First-principles data

c-Si, Ni-Zn pair (Ni_i–Zn_Si), charge 0, spin 1, about C3v symmetry, nucleus: Si with 4 Si at 2.36 to 2.37 Å, 2.97 Å from the atom with the most spin, mean of 3 alike | HSE06 (remark: the ground state is unsure; the isotropic part lacks core polarization) | ²⁹Si Fermi contact term: -10.5 MHz | b(²⁹Si) (A∥ = a + 2b): -1.00 MHz
gas-phase dissociative electron attachment e⁻ + MnCp(CO)2(PH3) → MnCp(CO)2⁻ + PH3 | B2GP-PLYP-D3(BJ)//ωB97X-D3(BJ) (remark: not checked against measurements; the double hybrid and the other functionals disagree; spin-contaminated) | thermodynamic threshold (T = 0 K): 1.82 eV
zinc-blende AlAs (space group F-43m), Si-O pair (Si_Al–O_As), charge 0, atom: Si with 3 As at 2.44 Å, part of the defect | PBEsol ΔSCF on r²SCAN geometries (remark: such values missed their lab check; one k-point can split like atoms by about 0.3 eV; the frozen core may make Si's shifts 10 to 20% too large) | Si 2p core-level shift with respect to Si_Al in the +1 charge state: -1.44 eV
amorphous ternary oxide containing gallium and zinc in a mole ratio of 5 to 1, Ga atom (neighbours O at 1.83, 1.87 and 1.89 Å; H at 1.56 Å; nearest metal Ga at 3.01 Å; 1.56 Å from the defect) at an O vacancy with one H 3.9 Å away (charge +1; as H on metal; the missing O was bonded to 3 Ga; the metals nearest to the vacant site are Ga at 1.8 Å, Ga at 2.1 Å, Ga at 2.4 Å, Ga at 2.9 Å and Ga at 3.2 Å) | HSE06 on r²SCAN geometries (remark: such values missed their lab check; a learned potential made the glass; the sign means little, as η is near 1) | nuclear quadrupole coupling constant C_Q of ⁷¹Ga: -23.2 MHz | EFG asymmetry parameter η: 0.93
(1,3-cyclohexadiene)(methylcyclopentadienyl)iridium adsorbed on bare Cu(111), coverage 0.67 per nm², intact | rev-vdW-DF2 (remark: partly dissociated, with a bond stretched by over 18%) | shortest bond from adsorbate Ir to surface Cu: 2.48 Å
the aqueous oxidation of the Ge-Ge bond of GeH2(GeH3)-GeH3 (a cluster model of germanium) by H2O2, 3 further explicit waters, etchant at 1 mol/L, one-step oxidation | LC-ωPBE-D3(BJ)/SMD//B3LYP-D4 (remark: this method missed its lab check) | ΔG‡ (separated-reactant reference), 2 Ge-O bonds form while Ge-Ge and O-O break, 25 °C: 201.9 kJ mol⁻¹
Ga vacancy near the interface between HfO2 and GaN(0001), 3.5 Å into the GaN from interface 1, the Ga face, (0001), of GaN against HfO2, at a site bonded to 4 N | r²SCAN (remark: one site in one model; a metastable level in HSE06; a broken-symmetry spin state; the same calculation in HSE06 missed its lab check) | E(0/-1) − EV, with EV of GaN: 0.39 eV
Ru(0001)-p(2×2)-O (θ = 1/4, hcp sites), C atom (in C6H18HfN3; bonded to 3 H and N; one of 6 alike) of the adsorbed product of the step Hf(NMe2)4 → Hf(NMe2)3* + NMe2*, coverage 0.99 per nm² | RPBE ΔSCF on r²SCAN+rVV10 geometries (remark: not checked against measurements; the product may have lower forms) | core-level C 1s binding-energy shift (relative to C bonded to 3 H and N in gaseous Hf(NMe2)4, a mean over 8 such atoms, after adding the adsorbate-free surface's work function): -0.62 eV
ZrO2 (space group Pca21), interstitial Fe, in the growth that favours it most, with chemical potentials relative to the elements of 0 eV for Fe | r²SCAN with HSE06 band edges (remark: a lower state may be missing; an unsure finite-size correction; not checked against measurements) | defect formation energy of the +5 charge state for EF at the valence band edge: -6.49 eV
an extra Ni atom in amorphous Nb2O5, charge +3, Fermi level at mid-gap, mean over cells' lowest sites | PBEsol on r²SCAN geometries (remark: not checked against measurements; a learned potential made the glass) | incorporation energy with respect to bulk Ni: -0.30 eV | solution energy with a gas-phase Ni atom as reference: -5.76 eV
amorphous GeSe2, one N2 molecule, at one cell's lowest site, centred 3.28 Å from the nearest atom of the undisturbed glass, closest contact N to Se 3.33 Å | r²SCAN on r²SCAN+rVV10 geometries (remark: not checked against measurements; a learned potential made the glass) | gas insertion energy E_ins (w.r.t. the free gas, negative for binding): 0.09 eV
amorphous ternary oxide containing indium and zinc in a mole ratio of 5 to 1, O atom (neighbours In at 2.09 Å (which has 4 O), In at 2.13 Å (4 O), In at 2.26 Å (6 O), In at 2.34 Å (6 O); 2.61 Å from the defect) at an O vacancy (charge +2; the missing O was bonded to 3 In and 1 Zn; nearest metals Zn at 2.5 Å, In at 2.6 Å, In at 2.7 Å, In at 2.7 Å and In at 3.0 Å), 1 eV broadening, energy scale calibrated to ZnO's measured peak | r²SCAN with a full core hole (remark: such values missed their lab check; a learned potential made the glass) | leading-edge position of the O K-edge XAS at σ_abs = 0.25 Mb: 531.28 eV | E_centroid (O K-edge XAS, 528–548 eV): 538.15 eV | location of the 1st of 2 maxima in the O K-edge absorption cross-section: 532.9 eV | absorption peak position E_peak at the O K edge (peak 2 of 2): 538.8 eV
CHCCHCHCCH2C* + O* → CCH2CCHCHCC* + OH* on Ir(100) | harmonic transition-state theory on rev-vdW-DF2 (remark: this method missed its lab check on barriers) | base-10 logarithm of the per-site forward rate constant in s⁻¹ at 200 °C and unit coverages: -0.5 | base-10 logarithm of the per-site forward rate constant in s⁻¹ at 300 °C and unit coverages: 1.9 | base-10 logarithm of the per-site forward rate constant in s⁻¹ at 400 °C and unit coverages: 3.6 | lg(k_rev/s⁻¹) at 300 °C, site-normalised, unit coverages: 4.1
a-Si3N4 (NH2 areal density = 4.3 nm⁻², NH areal density = 4.3 nm⁻²), etch step (*N)Si(OH)3 + H2O(g) + H2O(g) → *NH + H2O(g) + Si(OH)4(g) (H2O breaking the last Si-N back bond, with a second H2O as the proton's relay; once the site has reacted with 2 H2O), at the Si that starts bonded to O at 1.63, O at 1.64, O at 1.64 and N at 1.71 Å, whose 1.71 Å bond breaks, 1.16 nm² cell | transition-state theory on HSE06-D3(BJ)//r²SCAN+rVV10 (remark: r2SCAN+rVV10 missed its lab check on barriers; its edge-sharing tetrahedra may be unusually reactive; one patch of a glass that a learned potential made; one site of one small amorphous model; the surface is metastable, as it has a lower form) | log10(k/s⁻¹) for barrier crossing from the adsorbed state at 25 °C: -18.3 | log10(k/s⁻¹) for barrier crossing from the adsorbed state at 250 °C: -5.7 | log10(k/s⁻¹) for barrier crossing from the adsorbed state at 600 °C: 0.9
amorphous In-Ga-Zn oxide (In:Ga:Zn = 2:1:1), Ga atom (neighbours O at 1.88, 1.89, 1.99 and 2.23 Å; H at 1.64 Å; nearest metal Zn at 2.93 Å; 1.64 Å from the defect) at an O vacancy with one H 3.7 Å away (charge -1; as H on metal; the missing O was bonded to 1 In, 1 Ga and 1 Zn; the metals nearest to the vacant site are In at 2.2 Å, In at 2.6 Å, Ga at 3.3 Å, Zn at 3.6 Å and Ga at 3.8 Å) | HSE06 ΔSCF on r²SCAN geometries (remark: not checked against measurements; a learned potential made the glass; it may ionize in a larger cell; metals trap two of the electrons, and in HSE06 such forms are almost never as stable as charge +1; includes a lasting rearrangement of the glass; without the cell's charged background, about 0.2 eV higher per unit of positive charge) | ΔBE(Ga 2p) relative to the Ga mean in the defect-free film: -0.51 eV
α-Al2O3, Tc at the Al position (Tc_Al), charge +1, spin 3/2, about C3 symmetry, nucleus: O with 3 Al at 1.88 to 2.05 Å and 1 Tc at 2.00 Å, 2.0 Å from the atom with the most spin, mean of 3 alike | r²SCAN on HSE06 geometries (remark: in a test radical the isotropic part was over 25% off the all-electron value) | ¹⁷O hyperfine coupling (Axx + Ayy + Azz)/3: -3.28 MHz | anisotropic part b of the ¹⁷O hyperfine interaction (A∥ = a_iso + 2b): 1.95 MHz
α-PdCl2(110), top Pd atom (originally bonded to 4 Cl) carrying 1 CH3CN, 1.55 nm² cell | r²SCAN+rVV10 (remark: a state may be metastable) | atoms-in-molecules (AIM) Bader charge of Pd: 0.80 e | total net charge on the ligands (Bader): 0.12 e | Δz of the Pd atom (positive outward): 1.10 Å | minimum Pd-surface bond length: 2.30 Å | residual coordination number of the Pd atom to the surface: 3
ZrSi2 (space group Cmcm), free-standing 0.83 nm diameter [100] nanowire, 12 atoms per repeat, as Zr4Si8 | PBEsol + non-self-consistent spin-orbit coupling on rescaled r²SCAN geometries (remark: partly reconstructed from the ideal cut) | density of states at the Fermi level: 0.340 states/(eV atom)
gaseous SbClBr2, name: dibromochloroantimony | G0W0@ωB97X-D3(BJ)//ωB97X-D3(BJ) (remark: not checked against measurements) | binding energy of occupied level 2 counted down from the HOMO, degenerate levels counted once: 10.7 eV | binding energy of occupied level 3 counted down from the HOMO, degenerate levels counted once: 11.1 eV | binding energy of occupied level 4 counted down from the HOMO, degenerate levels counted once: 11.7 eV | binding energy of occupied level 5 counted down from the HOMO, degenerate levels counted once: 12.0 eV | binding energy of occupied level 6 counted down from the HOMO, degenerate levels counted once: 12.9 eV | binding energy of occupied level 7 counted down from the HOMO, degenerate levels counted once: 13.4 eV
complex of chlorine with a Ge dangling bond (back-bonded to 2 Ge + 1 O) in the near-interface region of Al2O3 on Ge(001), 0.2 Å into the Ge from interface 2, the lower (001) face of Ge against Al2O3 | HSE06 (remark: one site in one model; the site was built around H, so may be tight; a lower structure may be missing; not checked against measurements) | energy gain on capture of a free Cl atom (positive if bound) without change of the charge state 0: 1.86 eV | energy gain on capture of a free Cl atom (positive if bound) without change of the charge state -1: 1.12 eV | Cl binding energy with respect to the isolated atom, Fermi energy at the valence-band edge of Ge (positive if binding is favourable): 1.50 eV | energy gained on binding a free chlorine atom when the Fermi level lies at germanium mid-gap: 1.68 eV | dissociation energy to release a free Cl atom with the Fermi level at the CBM of Ge (positive if bound): 1.35 eV
amorphous ZrSiO4, reaction Zr-O + NH3 → Zr-NH2 + H-O of one molecule with one Zr-O bond, at one 1.98 Å bond picked for a low transition state, with the attacked Zr bonded to 6 O, and the leaving O to 2 Zr at an angle of 103° to the bond, at the transition state | r²SCAN+rVV10 (remark: a learned potential made the glass; other bonds change too; the attacked bond doesn't fully break) | imaginary vibrational frequency with the remaining glass atoms frozen: 587 cm-1 | d(Zr–O) between the attacked and leaving atoms: 2.23 Å | internuclear distance r between the attacked zirconium and the nitrogen of the attacking molecule: 2.15 Å | d(N_molecule–H_transferred): 1.51 Å | distance d(O–H) between the leaving and transferred atoms: 1.09 Å
c-BN, Au at an interstitial site (Au_i) | r²SCAN (remark: the guest may have taken a host atom's site; this charge state isn't settled) | shortest Au–N separation, defect charge +3: 1.93 Å
m-HfO2, Fe at an interstitial site (Fe_i), net spin 3 μB at charge +3 and 4 μB at charge +2 | r²SCAN (remark: the spin is unsure; a lower electronic state was found; such energies were too low in their lab check) | vertical optical emission energy, conduction band to defect, charge +3 before capture: 1.86 eV | vertical optical transition energy for electron ionization at q = +2: 4.27 eV
MoC (space group P-6m2), In diffusion via vacancies, on Mo's site, paired with a vacancy of Mo | r²SCAN (remark: not checked against measurements; activation energies built on it missed their lab check) | Em in the (001) plane: 3.52 eV | upper bound on the barrier to 3D long-range migration, Em: 3.69 eV | highest saddle-point energy for solute jumps, relative to the most stable solute–vacancy pair: 1.70 eV
HfZrO4 (space group Pc), Fe at the Hf position (Fe_Hf), net spin 6 μB at charge 0 and 5 μB at charge -1 | DD-r²SCAN (remark: the same atoms are lower as another defect; the spin is unsure; such values missed their lab check) | energy released on relaxing charge state 0 from the equilibrium geometry of charge state -1 to its own: 1.18 eV | HR factor, q = 0, starting at the q = -1 geometry: 33 | effective harmonic phonon energy of the q = 0 potential energy curve in the 0/-1 configuration coordinate diagram: 30 meV | energy released on relaxing charge state -1 from the equilibrium geometry of charge state 0 to its own: 1.37 eV | HR factor, q = -1, starting at the q = 0 geometry: 37 | effective harmonic phonon energy of the q = -1 potential energy curve in the 0/-1 configuration coordinate diagram: 33 meV
MgCp2 adsorbed on bare GaN(10-10), coverage 1.01 per nm², intact | rev-vdW-DF2//r²SCAN+rVV10 (remark: not checked against measurements; partly dissociated, with a bond stretched by over 18%) | adsorption energy, negative when adsorption is favourable: -2.74 eV
V_O–N complex near the a-HfO2/a-InGa3Zn2O8 interface, 5.8 Å into the amorphous HfO2 from interface 1 | r²SCAN (remark: one site in one model; shallow levels aren't counted; the defect moves or rebonds away from this site; includes a wider rearrangement of the stack; a more oxidized form may be more stable) | stable defect charge at EF − EV = 0, with EV that of a-InGa3Zn2O8: 5 e
amorphous InGaZnO4, O atom (bonded to 2 In and 1 Ga; 2.96 Å from the defect) at an O vacancy with one H 3.5 Å away (charge -1; as H on metal; the missing O was bonded to 3 In and 1 Zn; the metals nearest to the vacant site are Zn at 1.5 Å, Zn at 1.7 Å, Zn at 1.8 Å, Zn at 2.4 Å and Zn at 3.2 Å) | r²SCAN (remark: not checked against measurements; a learned potential made the glass; metals trap two of the electrons, and in HSE06 such forms are almost never as stable as charge +1; includes a lasting rearrangement of the glass; without the cell's charged background, about 0.2 eV higher per unit of positive charge; with the core hole its sign may differ) | initial-state O 1s core-level binding energy shift relative to the O average in the defect-free film: 0.12 eV | change in the atom's initial-state O 1s binding energy on introducing the defect: 0.29 eV
amorphous In-Zn oxide (In:Zn = 2:1), O atom (bonded to 2 In and 2 Zn at 1.95 to 2.51 Å), defect-free, quenched sample 7 | r²SCAN with semicore states (remark: such values missed their lab check; a learned potential made the glass) | ¹⁷O quadrupolar coupling constant C_Q: 2.39 MHz
splitting of chemisorbed AlH(CH3)2Cl into adsorbed Al(CH3)2Cl and a hydrogen adatom on Al-terminated Ni2Al3(10-11) | harmonic transition-state theory on r²SCAN+rVV10//rev-vdW-DF2 (remark: the same calculation in rev-vdW-DF2 missed its lab check on barriers) | log10 of the rate constant of the forward reaction in s⁻¹ at 200 °C: 9.0 | log10 of the rate constant of the forward reaction in s⁻¹ at 300 °C: 9.7 | log10 of the rate constant of the forward reaction in s⁻¹ at 400 °C: 10.2 | lg(k_rev/s⁻¹) at 300 °C, site-normalised, unit coverages: 9.8
Mg_3/SiO2(101) (α-cristobalite, 2.4 OSiMe3 nm⁻², 2.4 OH nm⁻²), lowest form found, unreacted with the surface | rev-vdW-DF2 (remark: the same calculation in r2SCAN+rVV10 missed its lab check; may include a change of the surface itself; an atom lies within the surface) | energy per atom relative to the bulk metal: 1.09 eV | cluster binding energy per atom with respect to atoms in vacuum (> 0 if bound): 0.28 eV
MoOCl4 on Al-precovered Mo(321) (5.4 Al/nm²), 1.11 nm² cell | rev-vdW-DF2 (remark: an adsorbed state may be short-lived; it may split as it lands) | shortest adsorbate-surface Mo-Mo bond length: 2.54 Å | shortest Cl–Al bond length between adsorbate and surface: 2.30 Å | shortest Cl–Mo bond length between adsorbate and surface: 2.53 Å | shortest O–Al bond length between adsorbate and surface: 1.87 Å | shortest O–Mo bond length between adsorbate and surface: 2.31 Å | longest Mo–Cl bond in the adsorbed species: 2.74 Å